Computed values

| compound | system | functional | remark | change in ideal tensile strength relative to the clean grain boundary [%] |
|---|---|---|---|---|
| Zr substituting for Al at the Σ5 (210)[001] symmetric tilt grain boundary in CsCl-type NiAl | GB area per Zr atom 0.37 nm², pulled perpendicular to the GB at 0 K with Poisson contraction suppressed, GBs spaced 14 Å apart in a 88-site bicrystal of minimum transverse size 5.7 Å | PBEsol | not checked against measurements; too small to tell from the scatter between runs | -2.6 |
| C at interstitial positions of the Σ5 (310)[001] symmetric tilt grain boundary in fcc Cu | GB area per C atom 0.20 nm², pulled perpendicular to the GB at 0 K with Poisson contraction suppressed, GBs spaced 12 Å apart in a 40-site bicrystal of minimum transverse size 3.6 Å | r2SCAN | not checked against measurements | -11.3 |